## Ti3AuC [Pm-3m], neutral Ti vacancy, 40-atom cell, from the pure elements
r2SCAN results
remark: doubtful
energy of formation: 3.75 eV

## Ta2W3Mo3 [Pmm2], neutral W_Ta defect (next to 4 Mo, 4 Ta and 6 W), 32-atom cell, from the pure elements
r2SCAN+D3(BJ)-ATM results
remark: doubtful: it includes the strain energy of another functional's geometry
energy of formation: 0.31 eV

## Sc5BiTe4 [Immm], neutral Sc vacancy (site 3 of 3), 30-atom cell, from the pure elements
PET-MAD-S 1.6 (machine-learned potential) results
energy of formation: 0.12 eV

## Ti4NbCN4 [R-3m], neutral v_Ti defect (next to 3 C and 3 N), 40-atom cell, from the pure elements
MACE-MPA-0 (machine-learned potential) results
energy of formation: 4.98 eV

## Ta3WSe8 [Cm], neutral v_Se defect (site 8 of 8), 36-atom cell, from the pure elements
r2SCAN results
remark: doubtful: it includes the strain energy of another functional's geometry
energy of formation: 2.26 eV

## La4BiAs2Te [P2/m], neutral v_As defect (site 1 of 2), 32-atom cell, from the pure elements
BEEF-vdW results
remark: doubtful: it includes the strain energy of another functional's geometry
energy of formation: 4.07 eV

## VNbMo2O10 [P4mm], neutral C_i defect, 28-atom cell, from the pure elements
HSE06 results
remark: doubtful: it includes the strain energy of another functional's geometry
energy of formation: 4.26 eV

## AgMnTiS4 [Imma], neutral Mn interstitial, 28-atom cell, from the pure elements
AM05 results
remark: doubtful: it includes the strain energy of another functional's geometry
energy of formation: 0.73 eV

## Ta4Nb2C3 [P31m], neutral Ta-on-Nb antisite, 27-atom cell, from the pure elements
HSE06 results
remark: doubtful: it includes the strain energy of another functional's geometry
energy of formation: -0.17 eV

## calcium squarate [I41/amd], neutral v_C defect (3-fold site), 36-atom cell, from the pure elements
r2SCAN results
energy of formation: 1.37 eV

## Al6PAs5 [C222], neutral P_Al defect (next to 3 As and 1 P), 48-atom cell, from the pure elements
r2SCAN+D3(BJ) results
remark: doubtful: it includes the strain energy of another functional's geometry
energy of formation: 3.21 eV

## Hf2TiSnS8 [P3m1], neutral S vacancy (site 8 of 8), 36-atom cell, from the pure elements
PET-OMat-S+D3(BJ) (machine-learned potential) results
energy of formation: 3.73 eV